LDA run on TiNbO4 (Cmmm), (010) surface, 6.7 Å film finished: ⟨d_NN⟩ = 1.891 Å, distance between the top and bottom atomic planes of the slab = 6.112 Å, minimum distance between any two atoms = 1.841 Å
r²SCAN run on (1 0 0) lithium metagermanate surface (Cmc21, orthorhombic), 14.5 Å film finished: CBM depth below vacuum = 1.97 eV
PBE run on (1 0 0) AlGaS3 surface (C2/m, monoclinic), 15.1 Å film finished: surface formation energy = 0.15 J/m^2
MACE-MPA-0 (machine-learned potential) run on ordered Zr0.5Ti0.5C (P4/mmm, tetragonal), neutral vacancy on the C sublattice (next to 2 Ti and 4 Zr), 32-atom cell, from the pure elements finished: formation enthalpy = 0.63 eV
PBEsol run on ordered Ge0.125Si0.875 (R3, rhombohedral), neutral Ge interstitial, 32-atom cell finished: max. displacement of host atoms = 0.999 Å
PBE run on zinc metasilicate (C2/m, monoclinic) finished: shear modulus (VRH average) = 59.69 GPa, Hill-averaged Young's modulus = 159.8 GPa
r²SCAN run on (1 1 0) ordered Ge0.75Sn0.25 surface (C2/m, monoclinic), 11.9 Å film, hydrogen-capped (remark: doubtful: it includes the strain energy of another functional's geometry) finished: E_surf with the bulk solid and H2 molecules as reference states = 0.392 J/m^2
PBE run on (11-20) ordered W0.5Mo0.5N surface (P3m1, trigonal), 5.6 Å film finished: D(E) averaged from about 0.2 eV below to about 0.2 eV above E_F = 0.540 states/eV per atom
PBEsol run on BrCd2Cl3Hg2P4Zn4 (Fmm2, orthorhombic) finished: average bond length from Cl to its 2 closest atoms = 2.579 Å
PET-OMat-S (machine-learned potential) run on Al3CoTi2 (Pmm2, orthorhombic) finished: bulk modulus B_0 = 120 GPa
rev-vdW-DF2 run on (1 1 0) Al2CuTi surface (P4/mmm, tetragonal), 8.1 Å film (remark: doubtful: it includes the strain energy of another functional's geometry) finished: surface formation energy = 1.55 J/m^2
PBEsol run on (0 0 1) Au2Mn surface (I4/mmm, tetragonal), 13.0 Å film finished: workfunction = 4.90 eV